Computed values

1. Sr₆ScAl(BO₃)₆ (R3̄, rhombohedral), at 300 K: DFT-r2SCAN cubic anharmonic force as a percentage of the harmonic force at classical thermal displacements 13, percentage contribution of four-phonon processes to the scattering of heat-carrying phonons 6, percentage of κ_lat carried by phonon coherences 14